Simulation summary

r2SCAN+D3(BJ)-ATM+SOC run on Cu₂Pd₄YSi [R3̄m, no. 166], -0.75% (0001) biaxial strain finished: cell volume per atom = 15.0 Å³/atom
GGA-PBEsol run on Al₂InTlPo₄ [P4/nbm, no. 125] finished: cell volume per atom = 31.2 Å³/atom